First-principles data

melt-quenched amorphous InGaZnO4 (quench rate 3 K/ps), O atom (bonded to 1 In and 2 Ga; to 2 In and 2 Ga without the defect; 1.80 Å from the defect) at interstitial H (charge -1; as a hydroxyl; nearest metals Ga at 2.4 Å, Ga at 2.4 Å, In at 2.6 Å, In at 2.7 Å and In at 2.9 Å)
functional: r²SCAN
remark: not checked against measurements; a learned potential made the glass; metals trap two of the electrons, and in HSE06 such forms are almost never as stable as charge +1; without the cell's charged background, about 0.2 eV higher per unit of positive charge; with the core hole its sign may differ
initial-state O 1s binding-energy shift (relative to its element's mean in the defect-free film): -0.28 eV
initial-state O 1s binding-energy shift (relative to the same atom without the defect): -0.50 eV